Relaxed structures from a DFT study of interstitial Ag at the 30° Shockley partial in Ge (Fd-3m)

They can include metastable forms and reference structures, such as a clean host or a free molecule. Learned potentials proposed many of the starting structures, and made any amorphous part.

The defect in the dipole's cell (AgGe576, charge +1), relaxed in r2SCAN:
577
Lattice="21.4749 -19.7064 0.976 20.3655 19.7064 -0.8394 0 0 16.0607" pbc="T T T"
Ge 12.515 9.417 -0.336
Ge 28.77 10.252 -0.281
Ge 17.224 6.141 -0.161
Ge 26.49 6.963 -0.186
Ge 26.471 9.412 -0.197
Ge 14.854 10.229 -0.216
Ge 14.883 12.698 -0.193
Ge 17.278 3.683 -0.092
Ge 24.24 3.685 -0.076
Ge 24.185 6.138 -0.133
Ge 19.545 6.955 -0.133
Ge 19.526 9.413 -0.149
Ge 21.845 10.231 -0.145
Ge 21.854 12.689 -0.116
Ge 17.222 13.51 -0.126
Ge 24.168 13.511 -0.143
Ge 24.206 15.967 -0.077
Ge 21.939 2.857 -0.05
Ge 17.285 15.971 -0.047
Ge 19.624 16.803 -0.024
Ge 19.744 -0.42 0.09
Ge 15.199 0.402 0.074
Ge 22.043 0.402 0.069
Ge 12.934 -0.432 0.154
Ge 12.969 -2.903 0.286
Ge 26.884 -2.875 0.274
Ge 29.325 -6.958 0.429
Ge 10.747 -6.304 0.459
Ge 31.661 -6.107 0.532
Ge 10.741 -3.898 0.458
Ge 31.664 -3.611 0.477
Ge 8.41 -7.023 0.584
Ge 6.142 -2.898 0.701
Ge 34.04 -2.867 0.871
Ge 6.203 -0.412 0.876
Ge 3.947 0.425 0.973
Ge 41.301 -0.431 1.106
Ge 39.019 0.417 1.164
Ge 4.234 2.883 1.201
Ge 34.25 -0.417 1.312
Ge 6.603 3.683 1.281
Ge 6.648 6.15 1.369
Ge 34.565 3.774 1.487
Ge 34.585 6.214 1.535
Ge 8.997 6.934 1.581
Ge 11.346 10.26 1.643
Ge 32.257 3.013 1.734
Ge 13.712 6.132 1.748
Ge 29.954 7.012 1.675
Ge 29.944 9.452 1.695
Ge 9.599 -0.656 1.792
Ge 11.434 2.807 1.754
Ge 13.754 3.667 1.833
Ge 27.663 6.156 1.809
Ge 16.041 6.954 1.829
Ge 16.03 9.418 1.807
Ge 25.313 10.226 1.82
Ge 25.314 12.675 1.844
Ge 18.457 2.859 1.941
Ge 25.411 2.863 1.932
Ge 20.769 3.678 1.946
Ge 27.703 3.702 1.869
Ge 20.712 6.134 1.885
Ge 23.024 6.953 1.875
Ge 23.002 9.407 1.859
Ge 18.359 10.232 1.855
Ge 18.377 12.693 1.885
Ge 20.703 13.513 1.902
Ge 25.545 0.409 2.034
Ge 20.755 15.972 1.975
Ge 23.077 16.803 1.955
Ge 16.286 -0.422 2.136
Ge 23.246 -0.423 2.068
Ge 30.062 -0.405 2.055
Ge 11.748 0.38 2.134
Ge 18.585 0.405 2.095
Ge 18.77 -16.817 2.187
Ge 21.092 -15.987 2.168
Ge 21.14 -13.528 2.245
Ge 21.065 -3.694 2.212
Ge 16.421 -2.878 2.226
Ge 23.378 -2.877 2.218
Ge 16.529 -12.686 2.302
Ge 23.467 -12.711 2.262
Ge 16.526 -10.236 2.33
Ge 23.48 -10.25 2.296
Ge 18.838 -9.42 2.291
Ge 25.81 -9.438 2.345
Ge 18.812 -6.966 2.279
Ge 25.795 -6.974 2.326
Ge 14.173 -6.166 2.346
Ge 21.125 -6.15 2.269
Ge 14.128 -3.712 2.292
Ge 28.079 -3.689 2.327
Ge 28.124 -6.155 2.408
Ge 9.582 -3.013 2.432
Ge 30.401 -2.834 2.409
Ge 32.215 0.645 2.406
Ge 30.492 -10.286 2.513
Ge 11.896 -9.46 2.455
Ge 11.882 -7.021 2.479
Ge 32.842 -6.96 2.576
Ge 7.255 -6.219 2.611
Ge 7.277 -3.781 2.654
Ge 35.192 -6.178 2.78
Ge 7.578 0.372 2.8
Ge 35.243 -3.711 2.867
Ge 37.607 -2.902 2.941
Ge 2.834 -0.431 2.974
Ge 0.551 0.414 3.033
Ge 37.88 -0.44 3.151
Ge 35.626 0.428 3.252
Ge 7.801 2.82 3.271
Ge 35.7 2.906 3.445
Ge 10.176 6.076 3.625
Ge 33.429 7.014 3.564
Ge 10.172 3.579 3.686
Ge 31.082 3.891 3.707
Ge 31.091 6.298 3.696
Ge 12.511 6.933 3.727
Ge 12.515 9.417 3.681
Ge 28.787 10.237 3.734
Ge 26.502 6.968 3.826
Ge 26.477 9.419 3.817
Ge 14.852 10.234 3.802
Ge 14.875 12.706 3.829
Ge 14.949 2.85 3.886
Ge 28.858 2.889 3.877
Ge 17.271 3.675 3.926
Ge 24.249 3.682 3.938
Ge 17.218 6.135 3.855
Ge 24.197 6.138 3.88
Ge 19.54 6.952 3.884
Ge 19.525 9.411 3.865
Ge 21.845 10.231 3.87
Ge 21.861 12.69 3.897
Ge 17.214 13.513 3.895
Ge 24.179 13.511 3.869
Ge 24.227 15.97 3.932
Ge 28.89 0.42 4.034
Ge 21.947 2.858 3.964
Ge 17.269 15.975 3.976
Ge 19.607 16.803 3.997
Ge 19.791 -0.417 4.092
Ge 26.629 -0.421 4.097
Ge 15.074 0.399 4.124
Ge 22.089 0.405 4.072
Ge 22.223 -16.82 4.167
Ge 17.643 -15.976 4.219
Ge 24.562 -15.99 4.193
Ge 17.593 -3.698 4.234
Ge 19.895 -2.872 4.208
Ge 12.767 -0.458 4.232
Ge 17.674 -13.519 4.29
Ge 24.62 -13.529 4.273
Ge 19.99 -12.702 4.262
Ge 26.96 -12.719 4.341
Ge 19.994 -10.244 4.295
Ge 15.368 -9.422 4.348
Ge 22.314 -9.429 4.3
Ge 15.345 -6.972 4.341
Ge 22.291 -6.971 4.287
Ge 17.651 -6.151 4.288
Ge 24.613 -6.16 4.317
Ge 24.556 -3.702 4.25
Ge 12.971 -2.905 4.309
Ge 26.87 -2.87 4.294
Ge 13.069 -10.261 4.43
Ge 26.985 -10.25 4.367
Ge 29.332 -6.955 4.443
Ge 29.325 -9.439 4.49
Ge 10.7 -6.174 4.483
Ge 31.671 -6.104 4.542
Ge 10.683 -3.711 4.491
Ge 31.683 -3.609 4.482
Ge 8.407 -7.022 4.6
Ge 6.186 -2.928 4.707
Ge 6.402 -0.462 4.822
Ge 34.075 -2.872 4.87
Ge 4.101 0.405 4.937
Ge 32.311 0.63 5.009
Ge 34.456 -0.438 5.23
Ge 41.223 -0.43 5.159
Ge 38.934 0.415 5.228
Ge 4.257 2.873 5.204
Ge 6.617 3.675 5.276
Ge 6.658 6.145 5.372
Ge 34.588 3.786 5.477
Ge 34.593 6.222 5.546
Ge 32.294 2.998 5.607
Ge 9.003 6.934 5.591
Ge 29.948 7.022 5.741
Ge 29.942 9.458 5.738
Ge 11.346 10.264 5.658
Ge 11.403 2.789 5.784
Ge 13.701 6.12 5.768
Ge 27.657 6.161 5.832
Ge 16.033 6.946 5.845
Ge 16.028 9.411 5.82
Ge 25.311 10.223 5.836
Ge 13.737 3.648 5.854
Ge 27.695 3.708 5.878
Ge 20.714 6.134 5.897
Ge 23.026 6.952 5.886
Ge 23.001 9.406 5.873
Ge 18.358 10.227 5.869
Ge 18.381 12.689 5.895
Ge 25.308 12.671 5.865
Ge 20.707 13.512 5.912
Ge 30.251 -0.38 5.959
Ge 18.462 2.86 5.953
Ge 25.406 2.865 5.957
Ge 20.772 3.679 5.959
Ge 20.763 15.971 5.981
Ge 23.088 16.804 5.96
Ge 16.325 -0.424 6.102
Ge 23.217 -0.423 6.117
Ge 18.615 0.406 6.078
Ge 25.504 0.41 6.096
Ge 18.756 -16.819 6.211
Ge 21.082 -15.986 6.19
Ge 21.062 -3.695 6.23
Ge 16.426 -2.879 6.233
Ge 23.373 -2.877 6.236
Ge 21.134 -13.527 6.263
Ge 16.535 -12.681 6.312
Ge 23.461 -12.705 6.281
Ge 16.528 -10.232 6.345
Ge 23.48 -10.244 6.312
Ge 18.839 -9.419 6.308
Ge 18.81 -6.965 6.299
Ge 25.803 -6.966 6.34
Ge 21.123 -6.15 6.288
Ge 14.134 -3.715 6.313
Ge 28.097 -3.671 6.336
Ge 11.574 0.354 6.256
Ge 11.897 -9.463 6.442
Ge 25.812 -9.431 6.362
Ge 11.886 -7.026 6.442
Ge 14.179 -6.168 6.354
Ge 28.136 -6.142 6.419
Ge 30.432 -2.817 6.409
Ge 30.494 -10.286 6.526
Ge 32.837 -6.955 6.594
Ge 7.247 -6.225 6.632
Ge 9.549 -3.002 6.582
Ge 7.254 -3.789 6.703
Ge 35.183 -6.167 6.805
Ge 35.229 -3.697 6.898
Ge 2.899 -0.427 6.927
Ge 7.392 0.41 6.924
Ge 37.589 -2.893 6.969
Ge 0.612 0.415 6.997
Ge 37.754 -0.424 7.226
Ge 9.529 -0.65 7.256
Ge 35.458 0.454 7.33
Ge 7.765 2.843 7.304
Ge 35.662 2.919 7.466
Ge 10.167 6.081 7.644
Ge 33.433 7.018 7.578
Ge 10.154 3.587 7.708
Ge 31.144 3.713 7.692
Ge 31.139 6.175 7.698
Ge 12.505 6.934 7.744
Ge 12.515 9.417 7.694
Ge 26.49 6.964 7.844
Ge 26.471 9.413 7.833
Ge 14.854 10.229 7.814
Ge 28.77 10.254 7.75
Ge 14.883 12.699 7.836
Ge 14.964 2.85 7.897
Ge 28.861 2.895 7.881
Ge 17.278 3.683 7.938
Ge 17.224 6.141 7.869
Ge 24.186 6.138 7.898
Ge 19.546 6.955 7.898
Ge 19.526 9.413 7.881
Ge 21.845 10.231 7.885
Ge 21.854 12.689 7.914
Ge 17.222 13.511 7.903
Ge 24.168 13.511 7.887
Ge 29.055 0.449 7.974
Ge 21.939 2.857 7.982
Ge 24.24 3.685 7.956
Ge 17.285 15.972 7.98
Ge 24.206 15.967 7.952
Ge 19.624 16.804 8.005
Ge 19.746 -0.42 8.123
Ge 26.753 -0.419 8.073
Ge 15.198 0.402 8.105
Ge 22.045 0.402 8.104
Ge 22.237 -16.82 8.174
Ge 17.621 -15.98 8.24
Ge 24.575 -15.992 8.196
Ge 19.888 -2.874 8.225
Ge 12.934 -0.432 8.184
Ge 17.665 -13.522 8.307
Ge 24.627 -13.531 8.281
Ge 19.984 -12.704 8.28
Ge 19.995 -10.245 8.311
Ge 22.315 -9.427 8.316
Ge 22.297 -6.968 8.301
Ge 24.62 -6.154 8.33
Ge 17.64 -6.15 8.305
Ge 17.585 -3.695 8.251
Ge 24.564 -3.694 8.263
Ge 12.969 -2.903 8.317
Ge 26.886 -2.871 8.304
Ge 26.967 -12.727 8.35
Ge 26.987 -10.255 8.38
Ge 13.052 -10.242 8.447
Ge 15.363 -9.427 8.364
Ge 15.334 -6.977 8.359
Ge 29.324 -9.44 8.504
Ge 29.327 -6.955 8.458
Ge 10.747 -6.304 8.489
Ge 10.741 -3.897 8.489
Ge 31.668 -3.603 8.501
Ge 8.41 -7.022 8.614
Ge 31.663 -6.1 8.561
Ge 6.142 -2.898 8.731
Ge 34.041 -2.847 8.902
Ge 6.202 -0.412 8.905
Ge 3.945 0.425 9.001
Ge 41.303 -0.43 9.131
Ge 39.022 0.417 9.187
Ge 4.233 2.883 9.231
Ge 34.277 -0.397 9.343
Ge 6.603 3.684 9.311
Ge 6.648 6.151 9.399
Ge 34.57 3.775 9.518
Ge 34.588 6.213 9.565
Ge 8.997 6.935 9.611
Ge 32.264 3.011 9.743
Ge 29.955 7.016 9.703
Ge 29.944 9.454 9.726
Ge 11.347 10.262 9.673
Ge 9.598 -0.656 9.823
Ge 11.434 2.807 9.784
Ge 13.712 6.133 9.778
Ge 27.664 6.16 9.839
Ge 16.03 9.418 9.837
Ge 13.754 3.667 9.864
Ge 27.703 3.706 9.895
Ge 20.711 6.134 9.916
Ge 16.041 6.954 9.859
Ge 23.024 6.954 9.905
Ge 23.002 9.408 9.89
Ge 18.359 10.232 9.885
Ge 25.312 10.226 9.85
Ge 18.377 12.694 9.915
Ge 25.313 12.676 9.875
Ge 20.703 13.513 9.932
Ge 18.457 2.859 9.971
Ge 25.413 2.863 9.964
Ge 20.768 3.678 9.977
Ge 20.756 15.972 10.005
Ge 23.078 16.803 9.985
Ge 23.255 -0.422 10.102
Ge 30.083 -0.409 10.068
Ge 18.584 0.405 10.126
Ge 25.558 0.409 10.065
Ge 18.771 -16.817 10.216
Ge 21.093 -15.986 10.197
Ge 21.067 -3.693 10.242
Ge 23.38 -2.876 10.249
Ge 16.285 -0.422 10.166
Ge 11.747 0.38 10.164
Ge 21.141 -13.528 10.275
Ge 16.53 -12.684 10.332
Ge 23.467 -12.711 10.292
Ge 23.481 -10.249 10.326
Ge 18.839 -9.419 10.321
Ge 18.813 -6.965 10.31
Ge 21.126 -6.149 10.3
Ge 14.128 -3.712 10.322
Ge 16.421 -2.878 10.257
Ge 32.239 0.637 10.296
Ge 16.527 -10.235 10.36
Ge 25.81 -9.437 10.375
Ge 25.797 -6.973 10.355
Ge 14.173 -6.166 10.376
Ge 28.126 -6.154 10.438
Ge 28.081 -3.689 10.355
Ge 30.403 -2.836 10.436
Ge 30.493 -10.285 10.542
Ge 11.897 -9.459 10.486
Ge 11.882 -7.02 10.51
Ge 9.581 -3.012 10.463
Ge 32.844 -6.958 10.603
Ge 7.254 -6.219 10.642
Ge 7.277 -3.78 10.684
Ge 35.193 -6.174 10.809
Ge 7.576 0.372 10.83
Ge 35.244 -3.707 10.891
Ge 37.612 -2.902 10.971
Ge 2.834 -0.43 11.004
Ge 0.551 0.414 11.061
Ge 37.908 -0.444 11.183
Ge 35.657 0.405 11.26
Ge 7.801 2.82 11.301
Ge 35.708 2.888 11.466
Ge 33.434 7.015 11.593
Ge 10.172 3.579 11.717
Ge 31.091 3.893 11.714
Ge 10.176 6.076 11.655
Ge 31.096 6.3 11.72
Ge 12.515 9.418 11.711
Ge 12.511 6.933 11.758
Ge 26.477 9.419 11.847
Ge 14.852 10.234 11.832
Ge 28.787 10.237 11.764
Ge 14.949 2.851 11.916
Ge 28.866 2.904 11.904
Ge 17.217 6.136 11.885
Ge 24.197 6.138 11.91
Ge 19.54 6.953 11.914
Ge 26.501 6.969 11.855
Ge 19.525 9.412 11.896
Ge 21.845 10.232 11.9
Ge 14.876 12.706 11.857
Ge 21.86 12.691 11.927
Ge 17.215 13.512 11.925
Ge 24.178 13.511 11.9
Ge 28.918 0.439 12.049
Ge 21.947 2.859 11.994
Ge 17.271 3.676 11.956
Ge 24.249 3.683 11.967
Ge 17.272 15.973 12.004
Ge 24.226 15.97 11.963
Ge 19.609 16.803 12.027
Ge 19.792 -0.417 12.122
Ge 26.653 -0.419 12.13
Ge 22.089 0.405 12.101
Ge 22.223 -16.82 12.197
Ge 17.644 -15.977 12.248
Ge 24.562 -15.99 12.223
Ge 19.896 -2.872 12.237
Ge 15.073 0.399 12.154
Ge 17.676 -13.52 12.319
Ge 24.62 -13.529 12.304
Ge 19.991 -12.702 12.292
Ge 19.995 -10.243 12.325
Ge 22.315 -9.428 12.33
Ge 22.292 -6.97 12.317
Ge 17.651 -6.15 12.318
Ge 24.615 -6.158 12.347
Ge 17.593 -3.697 12.264
Ge 24.559 -3.699 12.281
Ge 12.971 -2.905 12.339
Ge 26.876 -2.87 12.323
Ge 12.765 -0.458 12.263
Ge 26.96 -12.719 12.371
Ge 26.985 -10.249 12.397
Ge 15.37 -9.421 12.378
Ge 15.346 -6.971 12.371
Ge 13.07 -10.261 12.461
Ge 29.325 -9.439 12.52
Ge 29.333 -6.955 12.472
Ge 10.699 -6.174 12.514
Ge 10.683 -3.711 12.521
Ge 31.687 -3.611 12.509
Ge 8.406 -7.022 12.631
Ge 31.673 -6.105 12.571
Ge 6.185 -2.928 12.737
Ge 34.079 -2.87 12.897
Ge 6.401 -0.462 12.852
Ge 32.341 0.639 12.892
Ge 4.1 0.405 12.968
Ge 34.483 -0.436 13.237
Ge 41.233 -0.431 13.194
Ge 4.256 2.873 13.234
Ge 38.948 0.416 13.258
Ge 6.617 3.675 13.306
Ge 6.657 6.145 13.403
Ge 34.603 3.782 13.5
Ge 32.306 3.003 13.617
Ge 34.598 6.219 13.574
Ge 9.003 6.933 13.621
Ge 11.346 10.264 13.689
Ge 11.403 2.789 13.814
Ge 13.701 6.12 13.798
Ge 29.949 7.018 13.767
Ge 29.943 9.456 13.768
Ge 13.737 3.649 13.884
Ge 27.696 3.709 13.908
Ge 20.714 6.135 13.928
Ge 27.657 6.162 13.862
Ge 16.033 6.946 13.876
Ge 23.026 6.953 13.916
Ge 16.028 9.411 13.85
Ge 23.001 9.406 13.903
Ge 18.358 10.227 13.9
Ge 25.311 10.223 13.866
Ge 18.381 12.688 13.927
Ge 25.308 12.671 13.896
Ge 20.707 13.512 13.943
Ge 30.282 -0.391 13.993
Ge 18.461 2.86 13.983
Ge 25.407 2.865 13.986
Ge 20.771 3.679 13.989
Ge 20.763 15.971 14.013
Ge 23.088 16.805 13.991
Ge 16.323 -0.424 14.131
Ge 23.218 -0.424 14.144
Ge 18.613 0.406 14.107
Ge 25.507 0.41 14.121
Ge 18.759 -16.818 14.24
Ge 21.084 -15.986 14.221
Ge 21.135 -13.527 14.294
Ge 16.538 -12.68 14.341
Ge 23.462 -12.705 14.311
Ge 23.481 -10.244 14.342
Ge 18.84 -9.418 14.338
Ge 18.811 -6.965 14.329
Ge 21.124 -6.15 14.318
Ge 14.134 -3.715 14.343
Ge 21.063 -3.694 14.259
Ge 16.426 -2.879 14.263
Ge 23.374 -2.877 14.266
Ge 11.574 0.354 14.287
Ge 16.529 -10.231 14.375
Ge 25.812 -9.431 14.392
Ge 25.803 -6.966 14.37
Ge 14.179 -6.169 14.384
Ge 28.137 -6.145 14.449
Ge 28.097 -3.674 14.367
Ge 30.437 -2.83 14.442
Ge 11.897 -9.463 14.472
Ge 11.886 -7.026 14.472
Ge 30.494 -10.287 14.557
Ge 32.837 -6.956 14.624
Ge 9.549 -3.002 14.612
Ge 7.247 -6.225 14.663
Ge 7.254 -3.789 14.733
Ge 35.184 -6.17 14.835
Ge 35.23 -3.699 14.924
Ge 37.592 -2.898 14.999
Ge 2.9 -0.428 14.961
Ge 0.615 0.414 15.032
Ge 7.392 0.41 14.955
Ge 9.529 -0.65 15.287
Ge 37.774 -0.432 15.258
Ge 35.471 0.447 15.347
Ge 7.765 2.843 15.335
Ge 35.665 2.917 15.497
Ge 33.437 7.017 15.605
Ag 32.315 0.633 15.671
Ge 10.154 3.587 15.738
Ge 31.148 3.71 15.721
Ge 10.167 6.08 15.675
Ge 31.141 6.179 15.727
Ge 12.505 6.933 15.774
Ge 14.964 2.85 15.928
Ge 28.859 2.894 15.911
Ge 29.042 0.444 16.015
Ge 26.737 -0.425 16.102
Ge 22.238 -16.82 16.206
Ge 24.575 -15.992 16.227
Ge 17.625 -15.981 16.271
Ge 17.664 -13.522 16.338
Ge 24.627 -13.531 16.311
Ge 19.984 -12.704 16.311
Ge 19.995 -10.245 16.341
Ge 22.315 -9.428 16.347
Ge 22.296 -6.969 16.331
Ge 17.64 -6.15 16.335
Ge 17.585 -3.695 16.281
Ge 24.561 -3.696 16.293
Ge 19.888 -2.874 16.254
Ge 26.967 -12.728 16.381
Ge 26.986 -10.256 16.411
Ge 15.363 -9.427 16.394
Ge 15.334 -6.977 16.389
Ge 24.619 -6.155 16.361
Ge 13.052 -10.242 16.476
Ge 29.324 -9.442 16.535
